Simulation summary

Sr₂CoReO₆ [P2₁/c], (010) surface plane, 5.5 Å thin film by HSE (remark: not the ground state; doubtful) => ionization energy 5.00 eV
Pb3Sn2S2Te3 [Cm] by GGA-PBEsol => volume 29.2 Å³ per atom
Hf₂VS₄Te₂ [C2/m], freestanding sheet, 1L by rVV10 (remark: doubtful) => density of states within about 0.2 eV of the Fermi level 0.517 states/eV per atom
AlB₂ [P-3m1], Re at the Al position, 1 of 18 replaced by OFR2 => density of states within about 0.4 eV of the Fermi level 0.136 states/eV per atom
IrCo₂Al [P4/mmm], (110) surface plane, 3.7 Å thin film by DFT-LDA => magnetic moment 0.71 μB per atom
AuCu2Zn [I4/mmm], Ga substituting for Au, 1 in 8 by HSE => density of states within about 0.4 eV of the Fermi level 0.243 states/eV per atom
BaAuO₂ [R-3m], (11-20) surface plane, 8.4 Å thin film by r2SCAN+D4 => work function 4.55 eV
ordered Sb₂S₀.₅Te₂.₅ [Pm] by r²SCAN => calculated widest gap near the Fermi level 0.448 eV, calculated gap between filled and empty levels 0.448 eV
AlSnS₂ [R-3m], neutral S on the Al site, 28-atom supercell by r2SCAN+rVV10 => density of states within about 0.4 eV of the Fermi level 0.146 states/eV per atom
ordered Ba₀.₂Ca₀.₈Se [C2/m] by HSE => calculated band gap 2.89 eV
Sc4HfZr3Ir4Co4 [P-43m] by r²SCAN => density of states within about 0.4 eV of the Fermi level 0.361 states/eV per atom, spin polarisation near the Fermi level 56.49 %, largest spin moment on one atom 1.472 μB
Zr3Ti2Zn [P4/mmm], (110) surface, 8.6 Å film by EV93 => work function 3.48 eV